Computed values

PtAu₅Zn₆ (space group Immm) | DFT-r2SCAN | states at the Fermi level: 0.24 per eV per atom
Ba₃Mg₃Al₈ (space group Immm) | DFT-r2SCAN | states at the Fermi level: 0.24 per eV per atom
MnCo₂ (space group Fd-3m) | DFT-r2SCAN | states at the Fermi level: 0.82 per eV per atom
UB₂C (space group R-3m) | DFT-r2SCAN | states at the Fermi level: 0.27 per eV per atom
Fe₂Pd₉Cu (space group P4/mmm) | DFT-r2SCAN | states at the Fermi level: 0.77 per eV per atom
AgZnAl₁₄ (space group Amm2) | DFT-r2SCAN | states at the Fermi level: 0.36 per eV per atom
PuAu₂Si₂ (space group I4/mmm) | DFT-r2SCAN | states at the Fermi level: 0.68 per eV per atom
Ti₂Mo (space group Pnma) | DFT-r2SCAN | states at the Fermi level: 1.13 per eV per atom
Ni8RhPt2 (space group C2/m) | DFT-r2SCAN | states at the Fermi level: 1.10 per eV per atom
BaSrGa₂Si₂ (space group P-3m1) | DFT-r2SCAN | states at the Fermi level: 0.37 per eV per atom
HfCoSn (space group P-62m) | DFT-r2SCAN | states at the Fermi level: 0.21 per eV per atom
Mg5Rh6Si (space group Cmmm) | DFT-r2SCAN | states at the Fermi level: 0.35 per eV per atom
Zr2MnAu (space group P4/mmm) | DFT-r2SCAN | states at the Fermi level: 0.62 per eV per atom
CaAu2AlSi (space group I-4m2) | DFT-r2SCAN | states at the Fermi level: 0.36 per eV per atom
Au8Zn2Sb (space group C2/m) | DFT-r2SCAN | states at the Fermi level: 0.27 per eV per atom
SrAuIn₂ (space group P2₁/m) | DFT-r2SCAN | states at the Fermi level: 0.38 per eV per atom
VW2Mo3 (space group Cmmm) | DFT-r2SCAN | states at the Fermi level: 0.45 per eV per atom
Ba2MgAu4Al3 (space group P-4m2) | DFT-r2SCAN | states at the Fermi level: 0.70 per eV per atom
Ba2GaSb2 (space group Ibam) | r²SCAN+rVV10 | states at the Fermi level: 0.38 per eV per atom
CuAu₆Sn (space group P4/mmm) | DFT-r2SCAN | states at the Fermi level: 0.34 per eV per atom
MnTa₂Te₄ (space group C2/m) | DFT-r2SCAN | states at the Fermi level: 0.30 per eV per atom
NiRhTe4 (space group P2/m) | r²SCAN+rVV10 | states at the Fermi level: 0.32 per eV per atom
Y₃Pt₂Si₃ (space group Cmcm) | DFT-r2SCAN | states at the Fermi level: 0.25 per eV per atom
Nb₅B₂S₂ (space group Cmce) | DFT-r2SCAN | states at the Fermi level: 0.49 per eV per atom
Sr3MgIr8 (space group R3m) | DFT-r2SCAN | states at the Fermi level: 0.74 per eV per atom
TaPt₂Cu (space group Pmmn) | DFT-r2SCAN | states at the Fermi level: 0.36 per eV per atom
NiPt₂O₆ (space group P-31m) | r²SCAN+U | states at the Fermi level: 0.32 per eV per atom
Mn₂Au₃ (space group C2/m) | DFT-r2SCAN | states at the Fermi level: 0.29 per eV per atom
Ti₆MnTe₂ (space group P-62m) | DFT-r2SCAN | states at the Fermi level: 0.68 per eV per atom
La₂Ni₃AuGa₄ (space group P-4m2) | DFT-r2SCAN | states at the Fermi level: 0.72 per eV per atom
MgZrRh (space group Pnma) | DFT-r2SCAN | states at the Fermi level: 0.66 per eV per atom
SrLaMn₂O₆ (space group Imm2) | r²SCAN+U | states at the Fermi level: 0.11 per eV per atom